Relaxed structures from a DFT study of these cases:
- N on Si's site with added H near the interface of nitrided SiO2 on Si(001)
- N on Si's site near the interface of nitrided SiO2 on Si(001)

They can include metastable forms and reference structures, such as a clean host or a free molecule. Learned potentials proposed many of the starting structures, and made any amorphous part.

A periodic cell (H6N10O79Si168), relaxed in r2SCAN:
263
Lattice="12.1738 0 0 0 12.1738 0 0.1774 0.0424 29.7856" pbc="T T T"
O 0.772 5.776 0.134
O 4.874 9.847 0.175
O 7.228 2.591 0.308
Si 10.707 11.725 0.341
Si 1.624 0.291 0.369
Si 8.777 3.051 0.555
O 1.31 3.417 0.649
Si 4.056 5.385 0.56
Si 10.785 7.883 0.598
Si 6.372 10.364 0.62
Si 5.793 1.914 0.666
Si 8.505 7.001 0.736
Si 3.429 9.278 0.734
Si 0.099 6.348 1.561
Si 9.812 1.268 1.74
Si 1.435 2.211 1.751
Si 10.967 9.88 1.813
Si 4.877 3.666 1.911
Si 8.636 4.968 1.888
Si 3.782 7.293 1.887
Si 7.372 8.652 1.918
Si 6.124 0.041 2.009
Si 2.439 10.944 1.976
Si 11.669 1.846 3.107
Si 10.587 5.446 3.092
Si 1.863 6.76 3.133
Si 8.049 0.627 3.227
Si 6.765 4.332 3.204
Si 3.102 2.972 3.26
Si 5.583 7.923 3.258
Si 9.195 9.297 3.257
Si 0.617 10.31 3.257
Si 4.266 11.645 3.314
Si 0.062 0.036 4.546
Si 7.411 2.491 4.543
Si 11.093 3.658 4.526
Si 2.459 4.889 4.496
Si 9.892 7.337 4.452
Si 6.181 6.112 4.616
Si 1.283 8.515 4.597
Si 4.935 9.765 4.59
Si 3.727 1.252 4.702
Si 8.618 11.046 4.676
Si 9.252 3.09 5.895
Si 0.693 4.29 5.927
Si 4.3 5.497 5.895
Si 8.069 6.73 5.878
Si 11.635 7.927 5.934
Si 3.117 9.142 5.943
Si 1.863 0.63 5.974
Si 5.604 1.88 5.954
Si 6.771 10.387 5.958
Si 10.465 11.634 5.993
Si 6.183 0.047 7.303
Si 9.85 1.303 7.323
Si 1.296 2.487 7.313
Si 4.946 3.703 7.295
Si 8.66 4.917 7.266
Si 0.089 6.115 7.298
Si 3.727 7.311 7.293
Si 7.438 8.539 7.277
Si 11.06 9.762 7.307
Si 2.503 10.965 7.304
Si 6.811 4.321 8.605
Si 5.587 7.93 8.613
Si 4.345 11.608 8.629
Si 8.017 0.644 8.65
Si 11.667 1.915 8.707
Si 3.117 3.094 8.676
Si 10.457 5.529 8.676
Si 1.908 6.721 8.678
Si 9.251 9.142 8.684
Si 0.704 10.34 8.688
Si 0.092 0.028 9.992
Si 3.711 1.24 9.996
Si 7.396 2.487 9.97
Si 6.224 6.129 9.987
Si 4.952 9.768 9.958
Si 8.612 10.979 10.005
Si 11.095 3.767 10.082
Si 2.556 4.932 10.072
Si 9.885 7.325 10.095
Si 1.321 8.526 10.081
Si 5.543 1.887 11.306
Si 9.227 3.103 11.332
Si 6.762 10.363 11.329
Si 10.452 11.577 11.339
Si 1.9 0.598 11.378
Si 4.419 5.598 11.375
Si 8.013 6.739 11.402
Si 3.183 9.136 11.377
Si 0.754 4.367 11.509
Si 11.716 7.91 11.53
Si 6.099 0.035 12.619
Si 9.85 1.256 12.626
Si 1.32 2.434 12.725
Si 4.979 3.722 12.673
Si 8.593 4.876 12.735
Si 7.385 8.578 12.746
Si 2.457 10.918 12.745
Si 3.814 7.381 12.766
Si 11.024 9.79 12.774
Si 0.116 6.117 13.047
H 2.22 6.911 13.849
Si 7.966 0.665 13.855
Si 11.664 1.76 14.046
Si 3.123 3.222 14.014
Si 4.269 11.648 14.02
Si 6.776 4.253 14.103
Si 9.185 9.189 14.1
Si 10.376 5.386 14.18
Si 5.595 8.018 14.153
Si 0.661 10.231 14.192
N 1.357 6.569 14.467
Si 2.266 5.068 15.296
Si 8.498 11.122 15.307
Si 3.732 1.343 15.368
Si 7.393 2.357 15.363
Si 9.714 7.269 15.389
Si 10.986 3.503 15.491
Si 6.115 6.049 15.451
Si 1.102 8.222 15.525
Si 4.916 9.926 15.506
Si 12.2 12.145 15.542
Si 5.726 1.304 16.626
Si 4.086 5.857 16.632
Si 1.852 0.946 16.714
Si 9.334 2.365 16.688
Si 0.785 3.896 16.692
Si 7.853 6.965 16.725
Si 3.143 8.86 16.724
Si 6.573 11.234 16.697
Si 10.098 12.138 16.694
Si 11.33 7.991 16.889
H 10.892 9.413 16.883
O 3.824 7.413 17.031
O 7.206 8.493 17.008
O 1.387 2.453 17.223
H 5.58 1.868 17.994
O 0.622 4.887 17.974
O 2.313 12.179 17.986
O 9.018 3.189 18.117
O 4.076 5.12 18.101
N 9.927 11.303 18.242
N 2.942 9.478 18.369
O 0.383 10.493 18.361
N 7.143 10.803 18.358
Si 6.995 9.098 18.513
Si 1.928 10.811 18.778
Si 8.369 6.684 19.015
O 5.521 8.725 19.015
Si 8.444 11.644 19.101
Si 11.176 10.57 19.207
O 8.178 1.074 19.297
Si 11.154 7.449 19.256
O 8.092 8.278 19.409
Si 8.358 2.678 19.511
O 7.101 5.835 19.529
Si 4.004 8.709 19.539
Si 0.782 5.202 19.55
Si 3.741 5.552 19.643
N 9.903 6.197 19.683
O 0.387 6.773 19.751
O 3.643 7.157 19.849
O 6.878 3.272 19.861
O 2.29 4.936 20.051
N 10.953 9.009 20.053
O 11.833 4.325 20.316
O 1.948 11.045 20.377
O 11.311 11.698 20.386
Si 6.498 4.714 20.512
O 4.894 4.895 20.577
O 8.735 11.131 20.618
Si 10.315 4.789 20.715
N 9.352 3.288 20.807
O 3.971 9.571 20.918
Si 10.062 11.662 21.425
Si 2.885 10.562 21.605
Si 10.718 9.004 21.793
O 7.273 4.971 21.916
O 9.8 0.885 22.096
O 9.405 8.18 22.241
Si 9.28 2.386 22.318
O 10.438 5.335 22.259
O 3.477 11.909 22.273
O 10.472 10.487 22.43
O 12.012 8.452 22.601
O 2.122 9.713 22.735
O 7.817 2.221 23.036
O 5.829 0.476 23.084
O 10.354 2.999 23.345
Si 7.011 5.633 23.369
Si 4.286 0.291 23.545
Si 10.957 4.481 23.542
O 5.412 5.533 23.456
O 7.409 7.197 23.522
O 0.392 4.44 23.615
Si 0.928 9.1 23.613
Si 8.72 8.143 23.721
Si 6.966 1.203 23.988
O 2.868 5.244 24.004
O 3.833 1.749 24.137
O 8.381 9.626 24.314
O 7.764 4.766 24.517
O 7.907 0.053 24.573
Si 4.346 5.424 24.634
O 1.432 7.911 24.587
O 0.359 10.265 24.567
Si 1.547 4.641 24.719
H 9.632 7.493 24.654
O 4.119 11.378 24.735
O 10.343 5.028 24.929
O 10.279 11.438 25.082
O 6.162 1.935 25.231
Si 8.726 10.977 25.158
Si 4.605 2.441 25.419
O 1.864 3.295 25.549
O 4.643 4.064 25.463
O 4.504 6.771 25.516
Si 8.936 4.627 25.638
Si 11.655 10.914 25.742
O 1.08 5.655 25.865
O 5.333 9.38 25.887
Si 0.889 7.231 25.954
Si 4.338 10.649 26.145
O 9.021 3.128 26.248
O 11.491 7.453 26.207
Si 5.243 7.856 26.47
O 0.347 12.054 26.486
O 2.962 10.01 26.735
O 8.366 10.751 26.716
O 8.666 5.636 26.85
O 6.723 7.368 26.813
N 3.761 2.038 26.888
O 11.249 9.884 26.914
Si 2.283 2.933 27.075
O 1.679 7.786 27.236
O 9.208 8.182 27.243
O 4.853 11.748 27.238
Si 10.804 8.4 27.317
O 10.791 1.488 27.47
Si 8.132 7.005 27.491
Si 9.385 2.261 27.579
O 1.146 2.026 27.738
Si 2.85 8.74 27.747
Si 12.239 0.845 27.761
H 7.261 1.332 27.776
O 4.277 7.953 27.77
N 8.228 1.04 27.852
Si 4.211 0.846 28.042
O 2.348 4.245 28.051
Si 8.445 11.543 28.128
O 9.536 3.312 28.825
O 11.341 8.08 28.793
O 9.866 11.332 28.906
O 2.95 0.409 28.965
O 5.346 1.483 29.007
O 7.3 10.847 29.033
O 7.942 6.799 29.069
H 5.144 5.627 29.187
N 0.217 0.11 29.345
O 2.557 9.181 29.26
Si 2.113 4.703 29.608

A periodic cell (H6N10O79Si168), relaxed in r2SCAN:
263
Lattice="12.1738 0 0 0 12.1738 0 0.1774 0.0424 29.7856" pbc="T T T"
O 0.762 5.756 0.143
O 4.875 9.832 0.16
O 7.23 2.565 0.314
Si 10.702 11.716 0.331
Si 1.621 0.277 0.371
Si 8.775 3.039 0.55
Si 4.054 5.368 0.562
Si 10.782 7.856 0.593
Si 6.37 10.358 0.606
Si 5.794 1.897 0.678
O 1.313 3.398 0.651
Si 8.502 6.97 0.721
Si 3.43 9.26 0.718
Si 0.089 6.324 1.57
Si 9.807 1.25 1.733
Si 1.431 2.193 1.754
Si 10.954 9.857 1.797
Si 4.873 3.649 1.914
Si 8.625 4.944 1.891
Si 3.775 7.276 1.881
Si 7.363 8.626 1.889
Si 6.116 0.018 2.011
Si 2.435 10.917 1.965
Si 11.661 1.819 3.103
Si 10.574 5.417 3.095
Si 1.858 6.733 3.129
Si 8.046 0.596 3.218
Si 6.758 4.298 3.212
Si 5.581 7.899 3.244
Si 9.18 9.26 3.238
Si 0.61 10.275 3.237
Si 3.1 2.946 3.259
Si 4.26 11.612 3.309
Si 9.872 7.306 4.448
Si 7.399 2.444 4.547
Si 11.074 3.624 4.525
Si 2.449 4.86 4.491
Si 0.054 12.169 4.525
Si 6.171 6.087 4.606
Si 1.271 8.485 4.588
Si 4.929 9.733 4.584
Si 3.721 1.218 4.693
Si 8.597 11.002 4.658
Si 1.856 0.585 5.948
Si 9.232 3.054 5.899
Si 0.68 4.252 5.915
Si 4.293 5.46 5.884
Si 8.048 6.701 5.881
Si 11.621 7.892 5.919
Si 3.11 9.104 5.93
Si 5.596 1.813 5.962
Si 6.76 10.346 5.963
Si 10.449 11.582 5.957
Si 9.825 1.234 7.286
Si 1.277 2.431 7.281
Si 4.947 3.654 7.268
Si 8.635 4.889 7.268
Si 0.069 6.077 7.281
Si 3.718 7.273 7.281
Si 7.418 8.502 7.294
Si 11.038 9.724 7.287
Si 2.494 10.927 7.288
Si 6.154 12.148 7.339
Si 8.01 0.593 8.645
Si 3.122 3.012 8.617
Si 6.784 4.281 8.611
Si 1.896 6.675 8.649
Si 5.56 7.883 8.634
Si 0.685 10.316 8.647
Si 11.639 1.839 8.654
Si 10.438 5.5 8.666
Si 9.243 9.103 8.684
Si 4.307 11.509 8.679
Si 3.704 1.19 9.99
Si 7.405 2.447 9.958
Si 11.056 3.679 9.999
Si 2.549 4.841 9.982
Si 6.205 6.091 10.01
Si 1.273 8.497 10.02
Si 8.591 10.932 10.009
Si 0.074 12.156 9.975
Si 9.879 7.296 10.105
Si 4.88 9.65 10.057
Si 5.567 1.817 11.275
Si 9.223 3.093 11.325
Si 0.734 4.236 11.344
Si 4.374 5.472 11.35
Si 6.733 10.305 11.338
Si 10.436 11.543 11.335
Si 1.888 0.55 11.359
Si 8.006 6.706 11.413
Si 11.74 7.881 11.512
Si 3.03 9.003 11.479
Si 9.862 1.252 12.611
Si 5.06 3.644 12.648
Si 6.106 12.16 12.62
Si 1.36 2.41 12.692
Si 8.712 4.902 12.761
Si 0.447 6.038 12.826
Si 7.258 8.503 12.758
Si 10.99 9.761 12.779
Si 2.407 10.894 12.77
Si 3.482 7.069 12.853
N 2.081 6.172 13.615
Si 7.978 0.667 13.844
Si 11.656 1.877 14.018
Si 3.24 3.066 13.982
Si 4.273 11.567 14.008
Si 6.832 4.28 14.098
Si 10.612 5.499 14.118
Si 9.111 9.178 14.092
Si 5.408 7.912 14.181
Si 0.553 10.461 14.227
Si 2.478 5.044 14.994
H 1.289 7.576 15.052
Si 7.419 2.376 15.341
Si 8.541 11.146 15.304
Si 3.778 1.241 15.352
Si 9.802 7.313 15.366
Si 12.173 0.168 15.542
Si 11.03 3.612 15.474
Si 6.136 6.051 15.496
Si 4.934 9.898 15.521
Si 1.006 8.807 15.82
Si 0.901 4.035 16.534
Si 5.766 1.294 16.602
Si 4.052 5.947 16.581
Si 10.107 0.054 16.706
Si 1.882 1.038 16.711
Si 9.357 2.448 16.666
Si 7.916 6.991 16.691
Si 6.618 11.235 16.666
Si 3.129 9.035 16.811
O 3.609 7.475 16.943
Si 11.219 8.208 16.972
O 7.24 8.51 16.989
O 1.541 2.613 17.104
H 10.476 9.489 17.107
O 0.786 5.041 17.819
O 2.264 0.128 18.035
H 5.579 1.851 17.967
O 9.001 3.244 18.101
O 4.028 5.224 18.056
N 7.183 10.826 18.334
N 9.959 11.43 18.274
O 0.401 10.559 18.417
Si 7.029 9.125 18.495
N 3.019 9.626 18.454
Si 1.941 10.918 18.835
Si 8.384 6.712 18.985
O 5.552 8.765 19.011
Si 8.449 11.703 19.099
Si 11.181 10.636 19.241
O 8.142 1.125 19.291
Si 11.127 7.519 19.263
Si 0.8 5.275 19.422
O 8.117 8.304 19.392
Si 8.345 2.725 19.495
O 7.097 5.875 19.471
Si 3.729 5.642 19.608
Si 4.052 8.802 19.588
N 9.902 6.238 19.674
O 0.372 6.827 19.693
O 6.869 3.323 19.849
O 3.654 7.247 19.844
O 2.28 5.024 20.016
O 11.829 4.345 20.101
N 10.94 9.07 20.084
O 1.968 11.125 20.435
O 11.314 11.738 20.443
Si 6.49 4.776 20.475
O 4.888 4.97 20.528
Si 10.352 4.806 20.642
O 8.726 11.175 20.614
N 9.36 3.323 20.783
O 4.025 9.642 20.98
Si 10.04 11.696 21.448
Si 2.91 10.617 21.648
Si 10.709 9.047 21.817
O 7.277 5.044 21.872
O 9.761 0.92 22.104
O 10.561 5.334 22.182
Si 9.27 2.433 22.301
O 9.416 8.19 22.269
O 3.487 11.968 22.313
O 10.426 10.521 22.462
O 12.018 8.506 22.605
O 2.144 9.748 22.76
O 7.811 2.283 23.035
O 5.851 0.51 23.11
O 10.359 3.028 23.32
Si 7.021 5.658 23.347
Si 11.008 4.491 23.496
O 5.429 5.497 23.455
O 7.383 7.23 23.518
Si 4.31 0.333 23.578
O 0.439 4.403 23.595
Si 0.944 9.124 23.621
Si 8.696 8.172 23.732
Si 6.99 1.25 23.999
O 2.893 5.242 24.02
O 3.862 1.79 24.168
O 8.355 9.662 24.305
O 7.81 4.795 24.474
O 7.95 0.108 24.57
Si 4.37 5.43 24.643
O 1.439 7.913 24.572
O 0.376 10.274 24.593
Si 1.568 4.632 24.717
H 9.584 7.523 24.69
O 4.14 11.409 24.756
O 10.384 5.065 24.869
O 10.289 11.43 25.105
Si 8.726 11.003 25.156
O 6.192 1.969 25.257
Si 4.634 2.47 25.455
O 4.664 4.093 25.512
O 4.537 6.798 25.487
O 1.88 3.295 25.561
Si 8.986 4.657 25.593
O 1.062 5.653 25.841
Si 11.667 10.918 25.765
Si 0.89 7.231 25.935
O 5.357 9.398 25.891
O 9.069 3.164 26.224
O 11.495 7.474 26.195
Si 4.353 10.657 26.153
Si 5.269 7.87 26.46
O 0.354 12.07 26.494
O 2.976 10.004 26.727
O 8.345 10.768 26.708
O 8.718 5.671 26.8
O 6.747 7.378 26.805
N 3.778 2.048 26.911
O 11.278 9.893 26.948
Si 2.295 2.937 27.087
O 1.696 7.771 27.214
O 9.222 8.208 27.268
Si 10.822 8.406 27.326
O 4.859 11.748 27.256
O 10.805 1.515 27.478
Si 8.159 7.011 27.476
Si 9.396 2.287 27.561
H 7.27 1.357 27.724
Si 2.863 8.727 27.73
Si 12.245 0.857 27.77
N 8.236 1.064 27.819
O 1.162 2.027 27.755
O 4.293 7.947 27.756
Si 4.213 0.844 28.056
O 2.347 4.253 28.055
Si 8.439 11.566 28.115
O 9.522 3.327 28.819
O 11.363 8.047 28.793
O 9.86 11.349 28.889
O 2.949 0.4 28.97
O 5.347 1.474 29.022
O 7.961 6.753 29.046
O 7.297 10.874 29.03
H 5.139 5.608 29.186
O 2.561 9.16 29.244
N 0.215 0.106 29.347
Si 2.11 4.692 29.616

A periodic cell (H6N10O79Si168, charge +1, net moment 1 μB), relaxed in r2SCAN:
263
Lattice="12.1738 0 0 0 12.1738 0 0.1774 0.0424 29.7856" pbc="T T T"
O 0.748 5.772 0.139
O 4.861 9.848 0.174
O 7.211 2.594 0.315
Si 10.694 11.722 0.334
Si 1.609 0.292 0.367
Si 8.762 3.048 0.556
Si 4.032 5.386 0.558
Si 10.762 7.878 0.595
Si 6.36 10.366 0.611
Si 5.777 1.915 0.668
O 1.287 3.415 0.652
Si 8.484 6.994 0.732
Si 3.413 9.281 0.723
Si 0.074 6.345 1.561
Si 9.791 1.261 1.739
Si 1.408 2.212 1.754
Si 10.942 9.875 1.811
Si 4.853 3.667 1.909
Si 8.61 4.963 1.891
Si 3.757 7.295 1.88
Si 7.35 8.648 1.91
Si 6.105 0.039 2.006
Si 2.42 10.941 1.971
Si 11.638 1.849 3.111
Si 10.556 5.447 3.098
Si 1.839 6.761 3.128
Si 8.027 0.622 3.225
Si 6.737 4.324 3.208
Si 5.559 7.923 3.249
Si 0.594 10.308 3.249
Si 3.077 2.974 3.257
Si 9.167 9.292 3.255
Si 4.245 11.643 3.308
Si 0.034 0.031 4.537
Si 7.377 2.477 4.549
Si 11.048 3.658 4.535
Si 2.429 4.891 4.491
Si 9.856 7.334 4.457
Si 6.152 6.113 4.608
Si 1.254 8.514 4.592
Si 4.908 9.763 4.583
Si 3.702 1.251 4.694
Si 8.582 11.037 4.673
Si 9.2 3.094 5.913
Si 0.659 4.29 5.919
Si 4.272 5.497 5.885
Si 8.028 6.731 5.886
Si 11.604 7.93 5.927
Si 3.09 9.14 5.935
Si 1.838 0.627 5.957
Si 5.572 1.857 5.965
Si 6.736 10.379 5.963
Si 10.43 11.632 5.978
Si 6.134 0.017 7.33
Si 9.807 1.29 7.312
Si 1.262 2.479 7.29
Si 4.925 3.702 7.278
Si 8.597 4.926 7.293
Si 0.048 6.115 7.29
Si 3.697 7.309 7.286
Si 7.392 8.535 7.289
Si 11.02 9.765 7.296
Si 2.476 10.965 7.292
Si 3.1 3.078 8.63
Si 6.739 4.333 8.65
Si 5.539 7.919 8.636
Si 7.977 0.641 8.65
Si 11.631 1.908 8.678
Si 10.415 5.534 8.672
Si 1.875 6.719 8.659
Si 9.211 9.148 8.677
Si 0.668 10.363 8.657
Si 4.292 11.562 8.672
Si 0.061 0.039 9.979
Si 3.7 1.252 9.976
Si 7.377 2.489 9.975
Si 11.061 3.751 10.046
Si 2.52 4.9 10.018
Si 1.254 8.539 10.029
Si 4.883 9.704 10.036
Si 8.561 10.975 10.003
Si 6.138 6.148 10.061
Si 9.828 7.331 10.085
Si 1.88 0.656 11.338
Si 5.532 1.876 11.299
Si 9.218 3.11 11.326
Si 6.717 10.343 11.35
Si 10.408 11.596 11.317
Si 0.735 4.341 11.434
Si 4.29 5.552 11.442
Si 7.978 6.73 11.423
Si 11.678 7.93 11.481
Si 3.032 9.092 11.451
Si 6.09 0.032 12.626
Si 9.854 1.275 12.627
Si 1.348 2.477 12.728
Si 5.02 3.704 12.687
Si 8.686 4.902 12.744
Si 10.931 9.789 12.733
Si 2.442 10.997 12.704
Si 7.259 8.532 12.767
Si 0.315 6.171 12.903
Si 3.463 7.259 12.935
Si 7.969 0.674 13.849
Si 11.676 1.826 14.037
Si 3.18 3.224 14.035
N 1.864 6.639 14.01
Si 4.259 11.648 14.024
Si 6.848 4.257 14.095
Si 10.541 5.463 14.145
Si 9.108 9.179 14.114
Si 0.567 10.498 14.05
Si 5.434 7.938 14.226
H 0.994 9.137 14.793
Si 2.419 5.171 15.283
Si 8.512 11.142 15.302
Si 3.774 1.344 15.37
Si 7.436 2.366 15.366
Si 9.776 7.296 15.382
Si 11.061 3.571 15.498
Si 6.19 6.012 15.483
Si 4.917 9.939 15.518
Si 12.209 0.067 15.561
Si 1.453 7.617 15.678
Si 5.766 1.31 16.632
Si 1.913 0.963 16.724
Si 9.389 2.407 16.682
Si 0.891 3.945 16.677
Si 4.213 5.864 16.717
Si 7.917 6.975 16.733
H 11.38 9.384 16.685
Si 6.604 11.236 16.7
Si 10.118 12.157 16.691
Si 11.485 7.907 16.829
Si 3.274 8.805 16.804
O 7.211 8.478 17.021
O 4.119 7.443 17.145
O 1.474 2.488 17.201
H 5.596 1.866 18
O 0.744 4.897 17.982
O 2.365 12.166 17.973
O 9.05 3.214 18.109
O 4.084 5.105 18.159
N 9.966 11.28 18.212
N 7.182 10.801 18.345
N 2.99 9.452 18.412
O 0.43 10.507 18.359
Si 7.032 9.097 18.531
Si 1.974 10.806 18.786
Si 8.416 6.682 19.022
O 5.581 8.76 19.108
Si 8.486 11.642 19.084
Si 11.21 7.445 19.242
Si 11.219 10.573 19.199
O 8.233 1.077 19.257
O 8.148 8.279 19.401
Si 8.399 2.681 19.503
O 7.149 5.829 19.531
Si 0.839 5.2 19.569
Si 4.056 8.707 19.61
Si 3.78 5.547 19.709
N 9.957 6.196 19.664
O 0.438 6.773 19.752
O 6.918 3.268 19.856
O 3.699 7.153 19.908
N 10.991 9.007 20.028
O 2.329 4.94 20.119
O 11.87 4.318 20.292
O 1.984 11.052 20.378
O 11.334 11.711 20.367
Si 6.55 4.708 20.523
O 4.948 4.884 20.61
O 8.768 11.131 20.599
Si 10.357 4.783 20.706
N 9.39 3.286 20.798
O 3.994 9.582 20.972
Si 10.091 11.667 21.415
Si 2.895 10.578 21.631
Si 10.738 9 21.776
O 7.321 4.971 21.924
O 9.816 0.886 22.085
O 10.474 5.334 22.244
O 9.414 8.19 22.216
Si 9.301 2.389 22.318
O 3.473 11.933 22.287
O 10.505 10.487 22.408
O 12.027 8.443 22.583
O 2.117 9.729 22.746
O 7.836 2.229 23.03
O 5.832 0.506 23.073
O 10.375 3.001 23.34
Si 7.034 5.634 23.376
Si 10.978 4.484 23.539
O 5.435 5.527 23.453
O 7.432 7.198 23.518
Si 4.295 0.314 23.552
O 0.411 4.443 23.608
Si 0.925 9.098 23.614
Si 8.738 8.153 23.704
Si 6.973 1.219 23.983
O 2.885 5.242 23.996
O 3.839 1.766 24.147
O 8.389 9.634 24.295
O 7.777 4.767 24.526
O 7.904 0.058 24.562
Si 4.361 5.43 24.629
H 9.666 7.513 24.629
O 1.425 7.909 24.585
O 0.341 10.258 24.562
Si 1.564 4.644 24.715
O 4.144 11.391 24.735
O 10.355 5.032 24.92
O 10.275 11.445 25.08
O 6.173 1.949 25.23
Si 8.722 10.982 25.15
Si 4.615 2.455 25.428
O 1.87 3.296 25.546
O 4.654 4.078 25.475
O 4.508 6.787 25.497
Si 8.954 4.629 25.64
Si 11.646 10.912 25.741
O 1.092 5.656 25.861
O 5.346 9.388 25.892
Si 0.886 7.229 25.954
Si 4.346 10.653 26.143
O 9.036 3.13 26.248
O 11.487 7.443 26.214
Si 5.246 7.861 26.463
O 0.343 12.048 26.486
O 2.965 10.009 26.717
O 8.353 10.754 26.707
O 6.722 7.355 26.804
N 3.764 2.046 26.894
O 8.686 5.638 26.852
O 11.239 9.88 26.91
Si 2.28 2.933 27.073
O 1.674 7.79 27.234
O 9.2 8.185 27.243
O 4.845 11.749 27.247
Si 10.797 8.397 27.315
O 10.788 1.486 27.477
Si 8.13 7.002 27.486
Si 9.382 2.261 27.58
O 1.145 2.019 27.732
Si 2.85 8.743 27.734
Si 12.235 0.842 27.758
N 8.221 1.043 27.849
H 7.255 1.335 27.762
O 4.275 7.953 27.761
Si 4.202 0.849 28.044
O 2.332 4.243 28.053
Si 8.434 11.544 28.119
O 9.527 3.309 28.83
O 11.328 8.082 28.796
O 9.854 11.33 28.901
O 2.941 0.417 28.972
O 5.337 1.482 29.012
O 7.29 10.847 29.028
O 7.929 6.792 29.064
H 5.124 5.631 29.19
O 2.551 9.191 29.245
N 0.206 0.108 29.345
Si 2.09 4.701 29.607
